Simulation summary

1. rhombohedral Al4C3 [R-3m]: DFT-PBEsol formation energy -0.10 eV/atom; vs expt.: formation enthalpy = -208.8 kJ/mol (298.15 K)
2. B2NP [P-4m2, #115]: DFT-PBE (remark: doubtful: it includes the strain energy of another functional's geometry) formation energy -0.29 eV/atom